formula & case & theory & remark & result \\
\hline
amorphous HfO2 surface with an OH density of 6.7 nm⁻² & reaction [C4H10O3Si]H* + HfCl4 → [C4H10O3Si]HfCl3* + HCl at a full inhibitor layer of butyltrihydroxysilane (bound by Si(nBu)(OH)3 + OH* → SiC4H11O3* + H2O; 4.2 per nm²), 1.19 nm² cell, gas at 10 Pa & transition-state theory on rev-vdW-DF2//r2SCAN+rVV10 & not checked against measurements; from a constrained structure, not a true saddle; one patch of a glass that a learned potential made; the products lie above the transition state; the reference layer relaxed to a lower form; the separated products may be too high; with estimated vibrations & log10 of the net rate per site in s⁻¹, ignoring competing reactions (150 °C) -3.6; log10 of the net rate per site in s⁻¹, ignoring competing reactions (250 °C) -3.1; log10 of the net rate per site in s⁻¹, ignoring competing reactions (350 °C) -2.8 \\
bare TiN(100) slab & reaction Hf(OtBu)4 → C16H35HfO4* + H* (by C-H scission, with the H going to the surface's N; Hf(OtBu)4 = tetrakis(tert-butoxo)hafnium), 1.78 nm² cell, gas at 10 Pa & transition-state theory on rev-vdW-DF2//r2SCAN+rVV10 & this method missed its lab check on sticking probabilities; the product can fall back, so it assumes a further step that takes 1 s; the product is barely a minimum & log10 of the net rate per site in s⁻¹, ignoring competing reactions (150 °C) -15.4; log10 of the net rate per site in s⁻¹, ignoring competing reactions (250 °C) -12.5; log10 of the net rate per site in s⁻¹, ignoring competing reactions (350 °C) -10.6; log10 of the net rate per site in s⁻¹, ignoring competing reactions (450 °C) -10.5 \\